Be5PoTe4 (I-4m2, No. 119) by r²SCAN+rVV10 -> volume 22.9 Å³/atom
CoFeSi2(1 0 1) slab (P2_1/m, No. 11) by r2SCAN -> surface energy 2.27 J/m2